Simulation summary

Task: estimate the the relaxation of a second structure type (r2SCAN) result for hexagonal lithium iodide.
Answer: calculated Kohn–Sham gap of the NaCl-type polymorph relative to the original structure -0.06 eV and change in volume ΔV/V0 upon conversion to the B1 (rock salt) phase -17.4 %

Q: What does the relaxation of a second structure type (r2SCAN+rVV10) give for β-mercuric sulfide?
A: The calculated Kohn–Sham gap of the NaCl-type polymorph relative to the original structure is 0.00 eV and the change in volume ΔV/V0 upon conversion to the B1 (rock salt) phase is -19.4 %.